Simulation summary

Within DFT (r2SCAN), As2CoMn2Rh [Pm, monoclinic] is found to have a mean Mn Bader volume of 11.1 Å³, a mean Co Bader volume of 11.9 Å³, a mean Rh Bader volume of 16.7 Å³ and a mean As Bader volume of 17.1 Å³.
As7Nb9Pd [P-6, hexagonal] was studied in DFT (r2SCAN), where its mean Nb Bader volume equals 15.2 Å³, its mean Pd Bader volume equals 16.8 Å³ and its mean As Bader volume equals 19.2 Å³.
Within r2SCAN+rVV10, C38H30Cl2O2P2Ru [P-1, triclinic] is found to have a mean Ru Bader volume of 13.9 Å³, a mean H Bader volume of 6.5 Å³, a mean C Bader volume of 11.5 Å³, a mean P Bader volume of 10.2 Å³, a mean O Bader volume of 19.3 Å³ and a mean Cl Bader volume of 31.5 Å³.
CoNa5O4 [Pbca, orthorhombic] was studied in r2SCAN+U, where its mean Na Bader volume equals 9.0 Å³, its mean Co Bader volume equals 10.0 Å³ and its mean O Bader volume equals 20.0 Å³.
Within r2SCAN+U, Br6HgNpRb2 [R3, rhombohedral] is found to have a mean Rb Bader volume of 30.2 Å³, a mean Hg Bader volume of 46.6 Å³, a mean Np Bader volume of 19.6 Å³ and a mean Br Bader volume of 43.0 Å³.
Ba2GeZn5 [Cmcm, orthorhombic] was studied in DFT (r2SCAN), where its mean Ba Bader volume equals 26.5 Å³, its mean Zn Bader volume equals 20.8 Å³ and its mean Ge Bader volume equals 31.3 Å³.
Al2Rh2Sr [P4/nmm, tetragonal] was studied in DFT (r2SCAN), where its mean Sr Bader volume equals 17.6 Å³, its mean Rh Bader volume equals 29.7 Å³ and its mean Al Bader volume equals 9.0 Å³.
Within r2SCAN+rVV10, CuKScSe3 [P21/m, monoclinic] is found to have a mean K Bader volume of 20.9 Å³, a mean Cu Bader volume of 13.1 Å³, a mean Sc Bader volume of 10.6 Å³ and a mean Se Bader volume of 33.6 Å³.
Within DFT (r2SCAN), CoTa2Ti2 [I4/mmm, tetragonal] is found to have a mean Ti Bader volume of 11.0 Å³, a mean Ta Bader volume of 19.8 Å³ and a mean Co Bader volume of 18.2 Å³.
BaPd2Si [P63/mmc, hexagonal] was studied in DFT (r2SCAN), where its mean Ba Bader volume equals 27.9 Å³, its mean Pd Bader volume equals 21.9 Å³ and its mean Si Bader volume equals 19.3 Å³.
P4Tc [Pbca, orthorhombic] was studied in DFT (r2SCAN), where its mean Tc Bader volume equals 14.9 Å³ and its mean P Bader volume equals 15.9 Å³.
Within DFT (r2SCAN), IrRh2Se6 [C2/m, monoclinic] is found to have a mean Rh Bader volume of 15.7 Å³, a mean Ir Bader volume of 17.6 Å³ and a mean Se Bader volume of 20.8 Å³.
Within DFT (r2SCAN), CuGa2MgPd2 [P-3m1, trigonal] is found to have a mean Mg Bader volume of 5.3 Å³, a mean Pd Bader volume of 20.1 Å³, a mean Cu Bader volume of 14.0 Å³ and a mean Ga Bader volume of 13.9 Å³.
LuO6OsSr2 [P21/c, monoclinic] was studied in DFT (r2SCAN), where its mean Sr Bader volume equals 16.3 Å³, its mean Lu Bader volume equals 11.3 Å³, its mean Os Bader volume equals 10.6 Å³ and its mean O Bader volume equals 13.3 Å³.
Within DFT (r2SCAN), ordered Mg0.5Cd0.5TiO3 [R3, rhombohedral] is found to have a mean Mg Bader volume of 4.8 Å³, a mean Cd Bader volume of 13.7 Å³, a mean Ti Bader volume of 7.0 Å³ and a mean O Bader volume of 12.9 Å³.
Fe3GaLa3 [Cmcm, orthorhombic] was studied in DFT (r2SCAN), where its mean La Bader volume equals 25.1 Å³, its mean Fe Bader volume equals 20.6 Å³ and its mean Ga Bader volume equals 23.8 Å³.
Within DFT (r2SCAN), Cu2LaNi3 [P6/mmm, hexagonal] is found to have a mean La Bader volume of 19.8 Å³, a mean Ni Bader volume of 13.8 Å³ and a mean Cu Bader volume of 12.7 Å³.
Within DFT (r2SCAN), PdTaTi3 [C2/m, monoclinic] is found to have a mean Ti Bader volume of 13.2 Å³, a mean Ta Bader volume of 21.3 Å³ and a mean Pd Bader volume of 22.0 Å³.
Ca3Ga3In [C2/m, monoclinic] was studied in DFT (r2SCAN), where its mean Ca Bader volume equals 16.0 Å³, its mean In Bader volume equals 30.1 Å³ and its mean Ga Bader volume equals 33.2 Å³.
Within DFT (r2SCAN), CrGeRuV [F-43m, cubic] is found to have a mean V Bader volume of 9.9 Å³, a mean Cr Bader volume of 11.2 Å³, a mean Ru Bader volume of 17.1 Å³ and a mean Ge Bader volume of 14.3 Å³.
Ca2Fe3O8 [P-1, triclinic] was studied in r2SCAN+U, where its mean Ca Bader volume equals 12.2 Å³, its mean Fe Bader volume equals 7.0 Å³ and its mean O Bader volume equals 13.6 Å³.
AgBiO8Se2 [I-4, tetragonal] was studied in DFT (r2SCAN), where its mean Ag Bader volume equals 16.9 Å³, its mean Bi Bader volume equals 16.8 Å³, its mean Se Bader volume equals 7.6 Å³ and its mean O Bader volume equals 13.1 Å³.
Ca3IrSn3 [C2/m] was studied in DFT (r2SCAN), where its mean Ca Bader volume equals 15.2 Å³, its mean Ir Bader volume equals 31.4 Å³ and its mean Sn Bader volume equals 36.6 Å³.
Within r2SCAN+rVV10, RuBr4F6 [P21/c] is found to have a mean Ru Bader volume of 9.3 Å³, a mean Br Bader volume of 28.7 Å³ and a mean F Bader volume of 14.7 Å³.